First-principles data

According to DFT-HSE06, cubic GeSi7 (I213) has a computed smallest valence-to-conduction band separation at the same k-point of 1.22 eV and a computed band gap including spin-orbit coupling of 1.07 eV. At the r2SCAN+U+rVV10 level, the (001) surface of tetragonal barium lanthanum nickel oxide (BaLa2NiO5) (P-421m) shows an E_vac − E_VBM of 1.35 eV. At the a learned potential, on slabs that it relaxed and DFT didn't level, monoclinic Hg9Rh12Ru3Pr4B8 (C2/m) shows a Wulff-averaged surface energy from slabs optimized by a machine learning interatomic potential without DFT relaxation of 1.05 J/m2, a Wulff area fraction of the main facet family from slabs relaxed with a machine-learning potential but not with DFT of 57 %, an equilibrium morphology flatness from MLFF-optimised slabs without DFT re-optimisation of 2.53, an equilibrium morphology elongation (slabs optimised with an ML potential, not with DFT) of 1.01 and an equilibrium morphology sphericity (slabs optimised by ML potential, not by DFT) of 0.78. At the DFT-r2SCAN level, SrPbPt2O6 (P21/m) shows a ρ of 9.16 g/cm³, an energy above the lowest-energy combination of other phases of 85 meV atom⁻¹ and a cohesive energy per atom of 4.55 eV atom⁻¹. According to DFT-r2SCAN, orthorhombic barium oxide (BaO) (Cmcm) has a magnetic moment per atom of 0.00 Bohr magnetons per atom. According to DFT-r2SCAN, tetragonal SnW2VTa4S2 (P4/mmm) has a bulk modulus B0 of 114 GPa. At the r2SCAN+U, scaled to measurement level, CaY2S4 (Fd-3m) shows a Mn²⁺ emission energy (r2SCAN+U) of 2.57 eV. According to DFT-HSE06, ZrCl3 (C2/m) has a computed smallest valence-to-conduction band separation at the same k-point of 1.46 eV. At the DFT-r2SCAN level, Co2MnN3 (Cc) shows a bulk modulus B0 of 158 GPa. At the r2SCAN+U+rVV10 level, cubic nickel vanadium technetium oxide (NiVTcO7) (P213) shows a largest atom-resolved magnetic moment of 1.66 Bohr magnetons, a μ_0M_s of 0.00 T and a FM stabilisation energy against the most favourable competing order of -4 meV per magnetic atom. According to HSE06+D3, orthorhombic TlIn3O8H5F (Pmn21) has a computed electronic band gap of 2.52 eV. At the DFT-r2SCAN level, hexagonal Ag2Ti4SiC2 (P63/mmc) shows a magnetic moment per atom of 0.00 Bohr magnetons per atom. At the DFT-r2SCAN level, the (111) surface of tetragonal Mg-Cr-Pt compound MgCrPt2 (P4/mmm) (remark: on (111), C next to Pt, O to Cr, Mg and Pt) shows an adsorption energy ΔE_ads of CO2 dissociated into neighboring fragments, calculated with r2SCAN of -1.06 eV. At the DFT-r2SCAN level, monoclinic PtCo2Ge4As2 (P21/c) shows a ρ of 8.68 g/cm³, a cohesive energy per atom of 4.23 eV atom⁻¹ and a density of states at the Fermi level of 0.229 per eV per atom. According to r2SCAN+rVV10, Pt3Te2 (R32) has a shear modulus of 39 GPa and a tensile modulus of 106 GPa. At the DFT-r2SCAN level, Heusler SnMnNi2 (Fm-3m) shows a ρ of 8.86 g/cm³, an energy above the lowest-energy combination of other phases of 10 meV atom⁻¹, a cohesive energy per atom of 4.19 eV atom⁻¹ and a density of states at the Fermi level of 0.50 per eV per atom.